Simulation summary

Crystal  Space group  Case  Method  Remark  Electron affinity (EA) [eV]  measured
Ca3Ag3P2As  P-62m  (10-10) surface, 18.1 Å film  PBEsol  -  2.39  -
Ga2BAs3  P3m1  (11-20)-oriented surface, 5.8 Å thin film  HSE06  -  4.77  -
Ge2SbAlSe5  P3m1  two-dimensional crystal, 1-layer  LDA  doubtful  5.01  -
GeBiSbTe4  R3m  sheet, 1 layer  optB88-vdW  doubtful  4.25  -
yttrium sesquioxide (Y2O3)  R-3c  (0001)-oriented surface, 12.7 Å thin film  LDA  -  1.32  Y2O3 (Ia-3): electron affinity 1.84 eV
GST-124 (GeSb2Te4)  R3m  two-dimensional crystal, 1-layer  r2SCAN+rVV10  doubtful  4.70  -
Sc3AlN4  C2/m  (010)-oriented surface, 4.7 Å thin film  r2SCAN  -  2.98  -
zinc-blende gallium monoarsenide  -  (110)-oriented surface, 10.1 Å thin film  PW91  -  4.02  electron affinity 4.07 eV (single crystal, (110) face, photoelectric threshold minus gap)